According to r²SCAN, tetragonal ordered Ge0.25Si0.75 in P-4m2, No. 115 (ε_biax = +3% in the (100) plane) has an energy relative to the unstrained structure of 23.58 meV/atom and an average of the two in-plane principal stresses (tension taken as positive) of 5.851 GPa.